With r2SCAN+rVV10, we obtain for the (110) AgPdY2 surface [P4/mmm] (slab thickness = 19.8 Å) a workfunction of 3.33 eV.

With r2SCAN+SOC, we obtain for the (11-20) surface of InGaAs2 [R-3m] (9.6 Å film) a workfunction of 4.82 eV.

Calculations on the (10-10) surface of kotulskite (PdTe) [P63/mmc] (slab thickness = 7.2 Å) with HSE03 yield a workfunction of 4.90 eV.

Calculations on the (001) surface of YSc2Te4 [C2/m] (12.8 Å film) with HSE03 yield a workfunction of 4.64 eV.

Calculations on a film, in (100) orientation, of AlZnCa (ca. 9 Å thick, in the ordered crystal's own setting) with BEEF-vdW yield a workfunction of 3.85 eV.

With vdW-DF-cx, we obtain for the (010) surface of Ru2CoNiGe4 [Cm] (3.7 Å film) a workfunction of 4.65 eV.

Calculations on the (001) CrRaS2 surface [P4/nmm] (slab thickness = 9.1 Å) with optPBE-vdW yield a workfunction of 3.02 eV.

Calculations on the (10-10) V2ScB6 surface [P6/mmm] (slab thickness = 9.1 Å) with MVS yield a workfunction of 5.59 eV.

Calculations on a two-dimensional crystal of Zr2SSeTe2 [Pm] (N = 2 layers) with rVV10 (remark: doubtful) yield a workfunction of 4.97 eV.

Calculations on the (001) surface of Ti3Ge [Cmcm] (9.1 Å film) with HSE12s yield a workfunction of 4.28 eV.

Calculations on the (101) Ta4GeSi surface [P4/mcc] (slab thickness = 3.9 Å) with BEEF-vdW yield a workfunction of 4.42 eV.

With MS-B86bl, we obtain for a (111) film of YbIn3 (about 8 Å thick) a workfunction of 3.48 eV.

With DFT (PBEsol), we obtain for a (10-11) film of MgSnP (about 8 Å thick (on the ordered crystal's own axes), with Ge for the outermost Sn) a workfunction of 4.18 eV.

Calculations on the (10-10) Sn3Pd2IrLa3 surface [P-62m] (slab thickness = 6.5 Å) with DFT (PBEsol) yield a workfunction of 2.69 eV.

With HSE03, we obtain for the (110) Rh2YCa surface [P4/mmm] (slab thickness = 4.8 Å) a workfunction of 3.11 eV.

Calculations on the (110) CsCl-type GaRh surface (slab thickness = 8.5 Å) with DFT (PBEsol) yield a workfunction of 4.98 eV.